Computed values

| Crystal | Symmetry | Functional | Remark | Formation enthalpy [eV per atom] |
|---|---|---|---|---|
| PtSn4S8Se2 | P3m1, no. 156 | LDA | doubtful: it includes the strain energy of another functional's geometry | -0.5 |
| W2SrBaO8 | I-4m2, no. 119 | r2SCAN+rVV10 | doubtful: it includes the strain energy of another functional's geometry | -2.8 |